Computed values

We ran r²SCAN on AgBi2O4 [P4/ncc, no. 130] (at 300 K) and found that its median free path (heat carriers) is 36 nm, its median speed (heat carriers) is 1.6 km/s and its median lifetime (heat carriers) is 22 ps.
When Cu3PS4 [I-42m, no. 121] is calculated with r²SCAN, the highest mode slope is 6.9 cm-1/GPa, the highest mode Gruneisen parameter is 1.31, the least Gruneisen parameter of modes from 50 cm-1 is -0.1 and the bulk modulus is 89 GPa.
We ran r2SCAN+rVV10 on BaZnBiF [P4/nmm, no. 129] (remark: has imaginary modes; without LO-TO splitting) and found that its highest zone-center phonon frequency is 233 cm-1.
When TiIrGa [P-62m, no. 189] is calculated with PBEsol + spin-orbit coupling, the plasma energy is 1.6 eV, the root mean square Fermi speed is 0.21 ×10⁶ m/s, the states of both spins at Fermi level is 0.29 per eV per atom, the electron phonon coupling lambda is 0.20, the transport electron phonon coupling is 0.21 and the phonon energy below which half of the transport coupling lies is 19 meV.
We ran r²SCAN on Zn2SeS [P3m1, no. 156] and found that its mean linear thermal expansion at 300 K is 7.7 ppm/K, its mean linear thermal expansion from 300 to 1000 K is 8.4 ppm/K, its fully quasi harmonic thermal expansion at 300 K is 8.0 ppm/K, its mean Gruneisen parameter at 300 K is 0.89, its thermal pressure at 300 K is 1.6 MPa/K and its zero point swelling is 0.47 % of volume.
We ran r²SCAN on AgInF4 [P21/c, no. 14] and found that its mean phonon frequency (Ag) is 77 cm-1, its mean phonon frequency (In) is 177 cm-1 and its mean phonon frequency (F) is 268 cm-1.
We ran r²SCAN on YCuO3 [Pnma, no. 62] and found that its rms displacement along one axis at 298 K (Y) is 0.067 Å, its rms displacement along one axis at 298 K (Cu) is 0.067 Å and its rms displacement along one axis at 298 K (O) is 0.077 Å.
We ran r2SCAN + spin-orbit coupling on conduction electrons in NaNb3O8 [Ibam, no. 72] and found that its Seebeck coefficient at 600 K (doping 1e+18 per cm³) is -680 μV/K, its Seebeck coefficient at 600 K (doping 1e+19 per cm³) is -482 μV/K, its Seebeck coefficient at 600 K (doping 1e+20 per cm³) is -285 μV/K and its Seebeck coefficient at 600 K (doping 1e+21 per cm³) is -106 μV/K.